{"compound": "lithium indium tungsten oxide (LiInW2O6)", "space_group": "Fm-3m, #225", "method": "RPBE", "density of states N(E) averaged over approximately EF ± 0.4 eV [states/eV per atom]": 0.241}
{"compound": "scandium gallium telluride (Sc6GaTe2)", "space_group": "P-62m, #189", "system": "neutral Sc vacancy (V_Sc) (12-fold site), 27 atoms/cell", "method": "DFT-r2SCAN", "density of states N(E) averaged over approximately EF ± 0.4 eV [states/eV per atom]": 0.929}
{"compound": "A15 GaNb3", "method": "DFT-r2SCAN", "density of states N(E) averaged over approximately EF ± 0.4 eV [states/eV per atom]": 1.203}
{"compound": "MoP", "space_group": "P63/mmc", "system": "C substituting for P, 25% C", "method": "AM05", "density of states N(E) averaged over approximately EF ± 0.4 eV [states/eV per atom]": 0.422}
{"compound": "TaW3S4Se4", "space_group": "P3m1", "system": "neutral S-on-W antisite (site 3 of 3), 36-atom cell", "method": "DFT-PBEsol", "density of states N(E) averaged over approximately EF ± 0.4 eV [states/eV per atom]": 0.280}
{"compound": "As2CCa2Y2", "space_group": "P-6m2, #187", "method": "DFT (LDA)", "density of states N(E) averaged over approximately EF ± 0.4 eV [states/eV per atom]": 0.186}
{"compound": "antifluorite AsRh2", "method": "WC", "density of states N(E) averaged over approximately EF ± 0.4 eV [states/eV per atom]": 0.405}
{"compound": "intermetallic Al3Sn", "space_group": "I4/mmm, #139", "method": "LAK", "density of states N(E) averaged over approximately EF ± 0.4 eV [states/eV per atom]": 0.441}
{"compound": "calcium silver germanide (CaAgGe)", "space_group": "P-62m, #189", "method": "DFT-PBEsol", "density of states N(E) averaged over approximately EF ± 0.4 eV [states/eV per atom]": 0.525}
{"compound": "Cu2SeBr", "space_group": "R3m", "method": "DFT-PBEsol", "density of states N(E) averaged over approximately EF ± 0.4 eV [states/eV per atom]": 0.516}
{"compound": "G-phase Ge7Ni16Ti6", "system": "substitutional Hf on the Ti site (Hf_Ti), 1/6 substitution", "method": "AM05", "density of states N(E) averaged over approximately EF ± 0.4 eV [states/eV per atom]": 0.697}
{"compound": "N2SbTh2", "space_group": "I4/mmm, #139", "system": "substitutional Sn on the Sb site (Sn_Sb), doped at 1 in 5, biaxially strained by -2% in the (001) plane", "method": "DFT-PBEsol", "density of states N(E) averaged over approximately EF ± 0.4 eV [states/eV per atom]": 0.296}
{"compound": "Pd5Pt7Zn2Al2", "space_group": "I-42m", "method": "DFT-r2SCAN", "density of states N(E) averaged over approximately EF ± 0.4 eV [states/eV per atom]": 0.715}
{"compound": "HfZrN2", "space_group": "C2/m", "system": "O substituting for N (next to 2 Hf and 4 Zr), 25% O", "method": "MS2", "density of states N(E) averaged over approximately EF ± 0.4 eV [states/eV per atom]": 0.338}
{"compound": "rhenium oxide (ReO3)", "space_group": "P6322, #182", "system": "substitutional Nb on the Re site (Nb_Re), doped with 25% niobium and biaxially strained by +1.5% in the (0001) plane", "method": "DFT-r2SCAN", "density of states N(E) averaged over approximately EF ± 0.4 eV [states/eV per atom]": 0.245}
{"compound": "MnPd2", "space_group": "Pnma", "system": "neutral Pd vacancy (site 2 of 2), 24-atom cell", "method": "DFT-PBEsol", "density of states N(E) averaged over approximately EF ± 0.4 eV [states/eV per atom]": 0.531, "total spin magnetic moment of the cell [μB]": 0.058, "largest single-site spin moment (m_max) [μB]": 3.795}